Bi3InSe6 [P21/m] | PET-OMat-S (machine-learned potential) | volume 33.6 Å³/atom
Mg2ScZn [P4mm] | r2SCAN | volume 20.4 Å³/atom
orthorhombic LaCo3Rh2 [Cmmm] | MACE-MPA-0 (machine-learned potential) | volume 16.0 Å³/atom
orthorhombic TaPtSi [Pnma] | PBEsol | volume 14.9 Å³/atom